Q: What does r2SCAN give for FeSnTi (#62)?
A: The field gradient Vzz (Sn) is 11.9 ×10²¹ V/m² and the field gradient's asymmetry (Sn) is 0.15.